DFT results

Crystal	Space group	Case	Theory	Remark	Result
Al-doped polar orthorhombic ZrO$_{2}$ (Pca2₁) with Al on 6.25% of cation sites and charge-compensating vacancies on 1.56% of O sites	-	biaxially strained (+1%) (111) film, single Zr$_{30}$Al$_{2}$O$_{63}$ SQS, coherent polarization reversal, O-crossing path through Pbcm (cation planes traversed)	DFT-r2SCAN	the same calculation in r2SCAN+rVV10 missed its lab check; real films switch at far lower fields	intrinsic coercive field from the path's steepest slope (forward) 16.4 MV/cm; intrinsic coercive field from the path's steepest slope (backward) 14.3 MV/cm
the gas-phase dissociative electron attachment e⁻ + AlMe2Br → AlMeBr⁻ + CH3	-	-	B2GP-PLYP-D3(BJ)//ωB97X-D3(BJ)	not checked against measurements	thermochemical threshold energy at 0 K 1.88 eV
dissociation of adsorbed Al(CH$_{3}$)$_{3}$Br into adsorbed Al(CH$_{3}$)$_{3}$ and Br on W(110)	-	-	harmonic transition-state theory on rev-vdW-DF2	this method missed its lab check on barriers; a bond is so stretched that an adsorbate may be little more than its pieces; no saddle, as the path falls straight to the products; further bonds break past the saddle	log10 of the forward rate constant in s⁻¹ (200 °C) 11.3; log10 of the forward rate constant in s⁻¹ (300 °C) 11.5; log10 of the forward rate constant in s⁻¹ (400 °C) 11.7
ZrSiO$_{4}$	I4$_{1}$/amd, tetragonal	O vacancy defect, lowest-energy structure taken separately for each charge	DD-r²SCAN	not checked against measurements	relaxation volume (charge 0) -3.1 Å³; slope of the formation energy with tensile biaxial strain in the (001) plane (charge 0) 41 meV/%; slope of the formation energy with tensile strain under uniaxial stress along [100] (charge 0, minimum over orientations) 13 meV/%; slope of the formation energy with tensile strain under uniaxial stress along [100] (charge 0, maximum over orientations) 26 meV/%
the aqueous cleavage of the Al-N bond of [Al(OH)3-NH2]⁻ (a cluster model of AlN in an alkali) by acid hydrolysis with H3O⁺	-	3 further explicit waters, etchant at 1 mol/L, hydrolysis	PBE0-D3(BJ)/SMD//B3LYP-D4	this method missed its lab check; the metal has fewer neighbors than in many solids, so may react far more easily than its film; the metal may hold too few waters; ωB97M-V's barriers on metals are below measured ones	Gibbs energy barrier at 25 °C (largest rise from the reactants or any minimum reached first) 26.5 kJ/mol; log10 of the Eyring rate per bond in s⁻¹ (25 °C, 1 mol/L of etchant) 8.2
CO adsorbate on the N/Ti-terminated TiN(100) facet	-	-	rev-vdW-DF2	-	shortest bond from adsorbate C to surface Ti 2.14 Å; C-O bond length within the adsorbate 1.15 Å
thermal ALD of Ru on Ru(0001) from Ru(CH2CHCHCH2)(PhEt), then O2, then NH3	-	doses: 10 Pa for 2 s then 100 Pa for 10 s then 100 Pa for 10 s, with 5 s purges, PhEt: ethylbenzene	a mean-field microkinetic model on r²SCAN+rVV10//rev-vdW-DF2 (worse than guessing on published processes)	this model missed its lab check; the precursor already loosens a ligand as it lands; the model has no sink for the precursor's carbon, so any that stays limits growth; self-limited growth	net Ru growth per cycle (400 °C) 2.5 atoms/nm²
gas-phase reaction NbF5(PMe3) → NbF5 + PMe3	-	-	a collision-limit estimate on ωB97M-V//PBE0-D3(BJ)	not checked against measurements	log10 of an upper bound on the high-pressure rate constant in s⁻¹ (200 °C) 5.4; log10 of an upper bound on the high-pressure rate constant in s⁻¹ (300 °C) 7.5; log10 of an upper bound on the high-pressure rate constant in s⁻¹ (400 °C) 8.9
AlN(0001) with three NH$_{2}$ and one NH$_{3}$ per four outermost Al atoms, one on each	-	surface Al atom (bonded to 3 N, and to Cl of the adsorbate; 2.0 Å below the adsorbate-free surface's top heavy atom) beside reacted SiCl4 (split into Cl3H2NSi (with NH2 from the slab, with no bond to the surface) and Cl (on Al)), adsorbed at a surface density of 1.00 × 10¹⁴ per cm²	HSE06 ΔSCF on r²SCAN+rVV10 geometries	its lab check passed, but had no case like this; the slab has an unscreened polarization field; the slab's own field lowers the top's lines by roughly 0.55 eV against the substrate's; other products may be lower	core-level Al 2p3/2 binding-energy shift (relative to the substrate's own line) 0.13 eV
gas-phase dissociative electron attachment e⁻ + MnCpF → MnF + Cp⁻	-	-	B2GP-PLYP-D3(BJ)//ωB97X-D3(BJ)	not checked against measurements	thermochemical threshold energy at 0 K 1.46 eV
gas-phase dissociation Ti(OMe)4(OH2) → Ti(OMe)4 + H2O	-	-	B2GP-PLYP-D3(BJ)//ωB97X-D3(BJ)	not checked against measurements	bond dissociation energy at 0 K 0.33 eV
loss of O⁻ from SO$_{2}$H$_{2}$ on gas-phase electron attachment to leave neutral S(O)H$_{2}$	-	-	PBE0-D3(BJ)//ωB97X-D3(BJ)	not checked against measurements	thermochemical threshold energy at 0 K 2.98 eV
amorphous mixed oxide of indium, gallium and zinc in the atomic proportions 5:1:3	-	O atom (bonded to 2 In, 1 Ga and 1 Zn; 3.95 Å from the defect) at interstitial H (charge -1; as H on metal; nearest metals In at 1.9 Å, In at 1.9 Å, In at 2.5 Å, In at 2.8 Å and Zn at 3.3 Å)	LAK on r²SCAN geometries	such values missed their lab check; a learned potential made the glass; usually not the lowest form at this charge	quadrupole coupling C_Q of ¹⁷O -2.59 MHz
the gas-phase reaction AlCl2(OEt) → AlCl(OEt) + Cl	-	-	a collision-limit estimate on ωB97M(2)//PBE0-D3(BJ)	not checked against measurements	log10 of an upper bound on the high-pressure rate constant in s⁻¹ (200 °C) -36.6; log10 of an upper bound on the high-pressure rate constant in s⁻¹ (300 °C) -27.3; log10 of an upper bound on the high-pressure rate constant in s⁻¹ (400 °C) -20.7
corundum (Al$_{2}$O$_{3}$)	-	N atom occupying an O lattice site paired with a N atom occupying an O lattice site, charge +2, spin 1, about C1 symmetry, nucleus: Al with 5 O at 1.85 to 1.97 Å and 1 N at 2.01 Å, 2.79 Å from the atom with the most spin	r²SCAN on HSE06 geometries	-	quadrupole coupling eQVzz/h of ²⁷Al 3.35 MHz; net spin on the atom (in its Voronoi cell) 0.034 electrons
BN* → B* + N* on Al-terminated Al$_{3}$Ti(110)	-	-	rev-vdW-DF2	-	B-N distance in the transition state (breaking bond) 2.12 Å; magnitude of the transition state's imaginary frequency (rigid slab) 23 cm-1; net Bader charge on the adsorbate in the transition state -4.42 e; zero-point correction to the forward barrier -0.02 eV
clean Si(001)-2×1	-	reaction AsH3(g) → AsH2* + H* (dissociative adsorption) at facing atoms of two dimer rows (bare Si and bare Si), 2.36 nm² cell	rev-vdW-DF2//r²SCAN+rVV10	not checked against measurements; a state with two lone dangling bonds may have a lower, spin-polarized form	reaction energy (from the separated reactants to the product) -1.87 eV
vapor-phase oxidative addition (OA) step Ru(CO)$_{4}$ + Si$_{2}$H$_{6}$ → Ru(SiH$_{3}$)$_{2}$(CO)$_{4}$	-	-	ωB97X-D3(BJ)	-	activation entropy at 298 K and 1 bar (from separated reactants, singlet path) -176.0 J/(mol K); zero-point contribution to the activation enthalpy (from separated reactants, singlet path) 5.9 kJ/mol
clean Cu(111) surface	-	As atom (bonded to 3 H, and to Cu of the surface) of intact adsorbed AsH3, adsorbed at a surface density of 1.14 × 10¹⁴ per cm²	r²SCAN ΔSCF on r²SCAN+rVV10 geometries	its lab check passed, but had no case like this; its calibration, in a metal, may not carry over	core-level As 3d5/2 binding energy (from the Fermi level, calibrated to one measured line) 42.73 eV
gas-phase ion-pair formation e⁻ + Sn(OMe)4 → Sn(OMe)3⁻ + OCH3⁺ (rearranged) + e⁻	-	-	ωB97M-V//ωB97X-D3(BJ)	not checked against measurements	thermochemical threshold energy at 0 K 7.09 eV
substitutional As on the Rh site 0.5 Å below the Si-terminated (011) surface of MnP-type RhSi	-	axis convention b < a < c, As relaxes away from the substitutional site	RPBE on rescaled rev-vdW-DF2 geometries	the same calculation in rev-vdW-DF2 missed its lab check on pure metals; metastable, as the impurity lies lower away from the site	substitution energy (As taken from gaseous AsH3 minus 3/2 H2, Rh returned to solid Rh) 1.30 eV
gaseous BH2(SMe)	-	name: (methanethiolato)borane	ωB97M-V without VV10//ωB97X-D3(BJ)	not checked against measurements	mean static electronic polarizability 7.57 Å³
reaction Co(cyclo[CCHCHCHCH])(Cp)* → Co(Cp)* + cyclo[CCHCHCHCH]* on Al/Co-terminated CoAl(110)	-	-	r²SCAN+rVV10//rev-vdW-DF2	this method puts whole depositions too far uphill; the energy of spin polarization is rev-vdW-DF2's; the slab's lower magnetic state isn't used	reaction energy (each species adsorbed separately) 0.59 eV
MoBr(CO) + Br channel of gas-phase MoBr$_{2}$(CO) dissociation	-	-	PBE0-D3(BJ)//ωB97X-D3(BJ)	not checked against measurements	bond dissociation energy at 0 K 2.99 eV